formula	symmetry	system	method	result
WHfSe3Te	P3m1	on the lattice of WTiSe3Te	OFR2	density of states within about 0.4 eV of the Fermi level 0.382 states/eV per atom
Cu3BiSe4	I-42m	-	DFT (PBEsol)	density of states within about 0.4 eV of the Fermi level 0.562 states/eV per atom; shear modulus (Hill average) 16.58 GPa; Young's modulus (Hill average) 46.00 GPa; elastic constant C11 83.76 GPa; elastic constant C12 60.43 GPa; elastic constant C13 60.25 GPa